With optB88-vdW, we obtain for monoclinic Al8PAs3Sb4 in C2, #5 (remark: doubtful: it includes the strain energy of another functional's geometry) a formation energy of -0.43 eV per atom.